Computed values

Sn2GeN4 (space group Imma) by DFT (PBEsol) (remark: doubtful: two programs disagree under PBEsol) → ΔH_mix relative to Ge3N4 (Fd-3m) and Sn3N4 (Fd-3m) 47.90 meV atom⁻¹